Calculated properties

Q: What does r²SCAN+U+rVV10 give for rhombohedral Sb2Te3 (space group #166)?
A: The interlayer slip barrier per unit area is 2.81 meV/Å².

Task: estimate the DFT-HSE06 result for Ca23SnGe4O32 (space group Amm2).
Answer: V/N 14 Å3/atom